{"formula": "clean Rh(111) surface", "case": "Br atom (bonded to 3 Rh of the surface) of reacted HBr (split into Br (on Rh) and H (on Rh)), coverage 1.01 × 10¹⁴ cm⁻²", "xc": "r2SCAN+rVV10", "remark": "other products may be lower", "shortest Br(adsorbate)–Rh(surface) bond length [Å]": 2.53, "length of the longest bond from bromine to surface rhodium [Å]": 2.54, "height z (z = 0 at the top heavy atom of the adsorbate-free surface) [Å]": 2.0}